Calculations on Si₀.₅Ge₀.₅(100) with the buckled-dimer p(2×2) reconstruction, originally bare, with an adsorbed Cl density of 9.8 atoms nm⁻² (lateral cell area of 1.23 nm²) with r2SCAN+rVV10 (remark: a rebuilt layer, which a real surface needn't reach; one random arrangement of the alloy) yield a number of broken back bonds in the cell of 12.
With r2SCAN+rVV10, we obtain for ZrN(100), starting from the clean surface, with 4.8 N per nm² each exchanged for 3 Cl (lateral cell area of 0.84 nm²) (remark: a rebuilt layer, which a real surface needn't reach) a number of broken back bonds in the cell of 2.
Calculations on the clean Rh(100) surface after uptake of 7.0 Br atoms/nm² (lateral cell area of 1.15 nm²) with r2SCAN+rVV10 (remark: its electronic state is in doubt; r2SCAN+rVV10's magnetism here may be an artefact) yield a number of broken back bonds in the cell of 0.
Calculations on initially bare Al(100), after adsorbing 0.8 N per nm² (1.27 nm² cell) with r2SCAN+rVV10 (remark: a rebuilt layer, which a real surface needn't reach) yield a number of broken back bonds in the cell of 1.
Calculations on the clean Au(100) surface after uptake of 3.0 F atoms/nm² (lateral cell area of 1.34 nm²) with r2SCAN+rVV10 yield a number of broken back bonds in the cell of 0.
Calculations on hexagonal 4H-SiC(112̄0), initially bare, with Cl adsorbed at 1.9 per nm² (lateral cell area of 1.07 nm²) with r2SCAN+rVV10 yield a number of broken back bonds in the cell of 0.
Calculations on the reconstructed C54 TiSi₂(001) slab with 30.6 F per nm² adsorbed (lateral cell area of 1.57 nm²) with r2SCAN+rVV10 (remark: a rebuilt layer, which a real surface needn't reach) yield a number of broken back bonds in the cell of 55.
Calculations on rearranged bare β-Si₃N₄(0001) after chlorine adsorption to a coverage of 12.0 nm⁻² (lateral cell area of 1.50 nm²) with r2SCAN+rVV10 (remark: a rebuilt layer, which a real surface needn't reach) yield a number of broken back bonds in the cell of 24.